{"compound": "NaMoAl2F6", "space_group": "Fm-3m", "system": "on the lattice of NaMoTl2F6", "method": "GW (G0W0@HSE06)", "calculated band-gap energy [eV]": 3.37}